DFT results

Crystal	Symmetry	Case	Method	Specific surface energy [J/m^2]
X2-Y2SiO5 (10-1)	-	-	r2SCAN+rVV10	1.27
trigonal Al2GaNi2 (10-10)	P-3m1	spin polarization neglected	DFT-PBEsol	1.85
monoclinic Be2Ge2As3P (100)	C2	-	r2SCAN+rVV10	1.23
wurtzite-stannite CdCu2SiSe4 (010)	-	-	r2SCAN+rVV10	0.32
orthorhombic Zr3GeSi (131)	Cmmm	-	DFT-r2SCAN	1.86
tetragonal HgCuAgGeS4 (001)	I-4	-	DFT-r2SCAN	0.33
monoclinic Cu2PbO2 (110)	C2/c	-	r2SCAN+rVV10	0.73
hexagonal Zr3N (10-10)	P6322	-	DFT-r2SCAN	1.99
tetragonal Rh3LaP (110)	P4mm	-	DFT-r2SCAN	1.60
KInAl2Te4	I422	(110) surface	DFT-r2SCAN	0.14
tetragonal PdHf2 (332)	I4/mcm	-	DFT-r2SCAN	1.88
tetragonal RhTa2Hf2 (105)	I4/mmm	-	DFT-r2SCAN	2.19
tetragonal Al2ZnHf (101)	P4/mmm	-	r2SCAN+rVV10	2.09
Hg4SeS3	P-43m	(211) surface	r2SCAN+rVV10	0.34
orthorhombic Pd2Se (100)	Pnma	-	DFT-r2SCAN	0.55
orthorhombic NiSm3Si2 (201)	Pnma	spin polarization neglected	DFT-PBEsol	1.20